rev-vdW-DF2 gives V/W₂N(001) (single adatom, clean surface, tetragonal β-Mo₂N structure type) (remark: functionals disagree on its spin; the surface is metastable, as it has a lower form) an adatom–W bond length (shortest) at the lowest-barrier diffusion transition state of 2.35 angstrom, a height h at the TS of the most favorable hop, above the top atom of the clean surface of 1.56 angstrom, a q_Bader(TS), lowest-barrier hop of 0.47 e and an absolute Hirshfeld spin moment of the adatom at the saddle point of the easiest hop of 1.58 μ_B.